{"compound": "cubic Ca3Co4Ge4", "space_group": "I-43m, No. 217", "method": "DFT (r2SCAN)", "formation energy from the elements [eV/atom]": -0.44}
{"compound": "HfTiC2", "space_group": "R-3m", "method": "r2SCAN+rVV10", "bulk modulus B [GPa]": 254}
{"compound": "monoclinic Cd2Si2Sb3P(310) surface", "space_group": "C2, No. 5", "method": "DFT (r2SCAN)", "remark": "may be polar", "γ_surf [J/m^2]": 0.57}
{"compound": "HfNi3", "space_group": "Pmmn", "system": "(001) surface, no spin", "method": "r2SCAN+rVV10", "work function Φ [eV]": 4.99}
{"compound": "anglesite (PbSO4)", "space_group": "Pnma", "method": "hybrid DFT (HSE06)", "calculated minimum direct band gap [eV]": 5.90}
{"compound": "rhombohedral Ba2CuO2Br(0001) surface", "space_group": "R-3m, No. 166", "method": "r2SCAN+rVV10", "γ_surf [J/m^2]": 0.58}
{"compound": "Sc2InSe", "space_group": "P63/mmc", "method": "r2SCAN+rVV10", "bulk modulus B [GPa]": 77}
{"compound": "monoclinic Cu4Al3Sb(SO4)8", "space_group": "C2/m, No. 12", "method": "r2SCANh", "calculated E_gap with SO coupling [eV]": 3.57, "ρ [g/cm3]": 3.24, "E_hull (compound itself excluded from the hull) [meV/atom]": 85}
{"compound": "orthorhombic MgSiAsP", "space_group": "I212121, No. 24", "system": "start: r²SCAN, carriers: electrons", "method": "G₀W₀@r2SCAN, with spin-orbit coupling where it matters, averaged at 300 K, over all directions", "G0W0 avg. electron mass m* [m0]": 0.37}
{"compound": "tetragonal TaMoN(001) surface", "space_group": "P4/nmm, No. 129", "system": "sites: 1", "method": "RPA, on RPBE's structures", "RPA adsorption energy of N [eV]": 1.49, "RPA adsorption energy of O [eV]": -0.40, "nitrogen adsorption energy minus oxygen adsorption energy within the random-phase approximation (RPA) [eV]": 1.89}
{"compound": "tetragonal Mg16Co15PbGe16", "space_group": "I-42m, No. 121", "method": "DFT (r2SCAN)", "average volume per atom [Å3/atom]": 15.8}
{"compound": "monoclinic LaBi5O9", "space_group": "Cm, No. 8", "method": "hybrid DFT (HSE06)", "calculated minimum direct band gap [eV]": 2.13, "calculated E_gap with SO coupling [eV]": 2.06}
{"compound": "orthorhombic Zr2S3(311) surface", "space_group": "Fddd, No. 70", "method": "DFT (r2SCAN)", "γ_surf [J/m^2]": 0.71}
{"compound": "tetragonal Al2SiTe", "space_group": "I-42d, No. 122", "method": "an optimally tuned hybrid (PBE-based, with a spin-orbit correction)", "calculated E_g,dir − E_g,fund (OT hybrid functional) [eV]": 0.00}
{"compound": "monoclinic SrMg2Ga2N4", "space_group": "Cm, No. 8", "system": "neutral Ga vacancy", "method": "DFT (r2SCAN)", "net magnetic moment of the vacancy supercell relative to the pristine supercell [μ_B]": 1}
{"compound": "Zr48CoSi15", "space_group": "P1", "system": "dilute Co solute", "method": "DFT (r2SCAN)", "impurity solution enthalpy [eV]": 0.06, "dopant solution enthalpy ΔH_sol at the solid solubility limit [eV]": 0.69, "change in supercell volume induced by a single dopant atom [Å³]": -2.4, "solute-vacancy binding energy [eV]": 0.18}